Simulation summary

Mg$_2$Zn$_2$S$_3$Se in P1, P1 atomic arrangement with 67% mixed pairs by LAK (remark: doubtful: it includes the strain energy of another functional's geometry) → energy relative to the Cm order with 58% unlike pairs 10.68 meV/atom
Cs$_3$Rb$_5$O$_4$ in Cm, Cm atomic arrangement with 42% mixed pairs by HSE06+D3(BJ) (remark: doubtful: it includes the strain energy of another functional's geometry) → energy relative to the Cm order with 58% unlike pairs -1.018 meV/atom
Sn4Se5S3 in Cm, Cm order with 50% unlike pairs by r2SCAN+D3(BJ) (remark: doubtful: it includes the strain energy of another functional's geometry) → energy relative to the Cm order with 58% unlike pairs -0.560 meV/atom